Computed values

Crystal, Case, Functional, Remark, Result
β-Si3N4(0001) with a mixed termination of 6.0 NH and 6.0 F per nm², "etch step (*N)SiF3 + HF(g) + H2O(g) → *NH + H2O(g) + SiF4(g) (HF breaking the last Si-N back bond, with H2O as the proton's relay; once the site has reacted with 2 HF), in-plane cell area of 1.50 nm²", rev-vdW-DF2//r²SCAN+rVV10, not checked against measurements, "co-adsorption energy of both molecules before reaction (negative if bound) -0.99 eV; reaction energy (from the separated reactants to the separated products) -0.79 eV; reaction energy (from the separated reactants to the adsorbed products, before desorption) -1.47 eV; desorption energy of both gaseous products 0.68 eV"
α-quartz SiO2(0001) with 9.7 geminal silanols per nm², "etch step (*O)2SiF2 + HCl(g) + H2O(g) → (*O)SiClF2 + *OH + H2O(g) (HCl breaking the Si-O back bond, with H2O as the proton's relay), 1.44 nm² cell", HSE06-D3(BJ)//r²SCAN+rVV10 with a ωB97M-V cluster correction, not checked against measurements; a proton is already shared or passed in the adsorbed state, co-adsorption energy of both molecules before reaction (negative if bound) -1.04 eV